Calculated properties

- O vacancy near the interface of a-Al<sub>2</sub>O<sub>3</sub> on In<sub>2</sub>O<sub>3</sub>(001) in the bixbyite (Ia-3) structure, distance to interface 2 = 0.0 Å, in a-Al<sub>2</sub>O<sub>3</sub>, nearest neighbors 2 × Al, 2 × In: HSE (remark: one site in one model; shallow levels aren't counted; includes a wider rearrangement of the stack; a lower structure may be missing) thermodynamically stable charge state for all Fermi levels in the gap of bixbyite In<sub>2</sub>O<sub>3</sub> 2 e